First-principles data

ZrTiSi (P4/nmm, no. 129), (100) slab, slab thickness = 3.8 Å by DFT (PBEsol) => surface energy 2.31 J m-2